Computed values

compound & space group & case & theory & result \\
\hline
Cr2 Ti1 V5 & I4/mmm & on the lattice of TiV5W2 & WC & magnetization M 0.00 μB/atom \\
La2SnBr2 & R-3m & +2% biaxial strain in the (0001) plane, other dimensions held & HSE12 & computed smallest valence-to-conduction band gap at the same k-point 1.195 eV \\